Computed values

the gas-phase dissociative ionization e⁻ + ScCl2(NHtBu) → ScCl(NHtBu)⁺ + Cl + 2 e⁻; ωB97M-V//ωB97X-D3(BJ) (remark: not checked against measurements); thermochemical onset at 0 K 11.12 eV
gas-phase dissociative electron attachment e⁻ + BMe2(acac) → BMe2⁻ + acac, acac: acetylacetonato; r²SCAN-D4//ωB97X-D3(BJ) (remark: not checked against measurements); thermochemical onset at 0 K 5.53 eV
gas-phase dissociative electron attachment e⁻ + HfH(NMe2)2 → HfH(NMe2) + NMe2⁻; CCSD(T)//ωB97X-D3(BJ) (remark: not checked against measurements; the spin-orbit correction may lower a closed shell slightly too much); thermochemical onset at 0 K 3.42 eV
gas-phase dissociative ionization e⁻ + CoCp(CO)(NMe3) → CoCp(CO) + NMe3⁺ + 2 e⁻; B2GP-PLYP-D3(BJ)//ωB97X-D3(BJ) (remark: not checked against measurements; a ground state's spin is unsure; spin-contaminated); thermochemical onset at 0 K 7.69 eV
the gas-phase dissociative ionization e⁻ + TiCl4(py) → TiCl4⁺ + pyridine + 2 e⁻, py: pyridine; ωB97M-V//ωB97X-D3(BJ) (remark: not checked against measurements); thermochemical onset at 0 K 11.97 eV
electron-induced fragmentation of gas-phase Nb(vinyl)F4 into C2H3⁺, neutral NbF4 and 2 electrons; CCSD(T)//ωB97X-D3(BJ) (remark: not checked against measurements); thermochemical onset at 0 K 11.39 eV
gas-phase dissociative electron attachment e⁻ + ScCp2(SH) → ScCp(SH) + Cp⁻; ωB97M-V//ωB97X-D3(BJ) (remark: not checked against measurements); thermochemical onset at 0 K 2.53 eV
the gas-phase dissociative electron attachment e⁻ + Y(NMe2)3 → Y(NMe2)2⁻ + NMe2; PBE0-D3(BJ)//ωB97X-D3(BJ) (remark: not checked against measurements); thermochemical onset at 0 K 2.72 eV